First-principles data

HSE06 ΔSCF on r2SCAN geometries run on sinoite (Si2N2O), hydrogen at an interstitial site (H_i), charge +1, atom: N with 1 H at 1.04 Å and 3 Si at 1.83 to 1.85 Å, 1.0 Å from the defect (remark: such values missed their lab check) finished: N 1s core-level shift relative to the perfect crystal = 3.19 eV
PBEsol ΔSCF on r2SCAN geometries run on beta-Si3N4, germanium dopant on a nitrogen site (Ge_N), charge +1, on the N site with 3 Si at 1.73 Å, atom: N with 3 Si at 1.85 Å and 1 Ge at 2.16 Å, 2.2 Å from the defect (remark: such values missed their lab check) finished: N 1s binding energy shift with respect to the corresponding site in the pristine bulk = 1.73 eV, N 1s XPS chemical shift vs. the mean of all nitrogen sites in the defect-free crystal = 1.44 eV
HSE06 ΔSCF on r2SCAN+rVV10 geometries run on hydroxylated monoclinic HfO2(001), with 7.6 bridging OH per nm², N atom (in C6H18N3Sn; bonded to 2 C and Sn, and to Hf of the surface) of the adsorbed product of the step O-H* + Sn(NMe2)4 → O-Sn(NMe2)3* + HNMe2, coverage 0.95 per nm² (remark: not checked against measurements; the product may have lower forms) finished: nitrogen 1s binding energy minus that of nitrogen bonded to 2 carbon atoms and one tin atom in gaseous Sn(NMe2)4 = -0.12 eV
HSE06 ΔSCF on r2SCAN geometries run on GaN, arsenic-arsenic pair (As_N–As_N), charge 0, atom: N with 4 Ga at 1.91 to 1.95 Å, 3.4 Å from the defect (remark: such values missed their lab check) finished: N 1s core-level shift relative to the perfect crystal = -0.12 eV
HSE06 ΔSCF on r2SCAN+rVV10 geometries run on α-cristobalite SiO2 (101) with silanol number αOH = 4.9 nm⁻² (single silanols), N atom (in C4H12NO3Si; bonded to 2 C and Si; accepting an H bond from O) of the adsorbed product of the step O-SiMe2(NMe2)* + O3 → O-SiMe2(NMeCH2-OOOH)* (earlier: SiMe2(NMe2)2 binds at O-H and loses NMe2 as HNMe2), adsorbed at a surface density of 0.61 × 10¹⁴ per cm² (remark: not checked against measurements; the product may have lower forms) finished: N 1s XPS chemical shift vs. N bonded to 2 C and one Si in gas-phase BDMADMS = 1.14 eV
r2SCAN ΔSCF run on hafnon (HfSiO4), nitrogen-hydrogen pair (N_O–H_i), charge 0, atom: N with 1 H at 1.03 Å, 1 Si at 1.70 Å and 2 Hf at 2.17 to 2.29 Å, part of the defect (remark: such values missed their lab check) finished: N 1s BE shift referenced to the nitrogen-on-oxygen defect with charge -1 = 2.26 eV, N 1s initial-state CLS vs. N_O (q = -1) = 1.72 eV, final-state relaxation contribution to the N 1s BE shift (reference: N on the O sublattice at charge -1) = 0.54 eV
r2SCAN ΔSCF on HSE06 geometries run on Si3N4 on the polar faces of GaN, N atom (bonded to 1 H at 1.04 Å, 2 Si at 1.78 to 1.89 Å and 1 Ga at 2.20 Å; 1.5 Å into the amorphous Si3N4 from the interface at the Ga face (0001) of GaN) in a stack (remark: atoms' shifts narrowly missed their lab check; one small model of the interface; includes this model's interface dipole) finished: ΔEB(N 1s) referenced to the average line position inside the GaN = 1.39 eV
PBEsol ΔSCF on r2SCAN+rVV10 geometries run on clean W(110), N atom (in C2H6N; bonded to 2 C, and to 2 W of the surface) of the adsorbed product of the step SiMe3(NMe2) → SiMe3* + NMe2*, adsorbed at a surface density of 0.88 × 10¹⁴ per cm² (remark: not checked against measurements; the product may have lower forms) finished: N 1s binding energy plus the adsorbate-free surface's work function, minus the 1s binding energy of N bonded to 2 C and one Si in gas-phase Me3SiNMe2 = -0.14 eV